DFT results

Formula, Space group, Functional, Remark, Energy of mixing from Cs4As3Cl3 and Cs4Bi3Cl3 in the Cm structure [meV/atom]
Cs4Bi2AsCl3, "Cm, no. 8", DFT (r2SCAN), doubtful: the cell and its end members may not have kept one structure, 6.952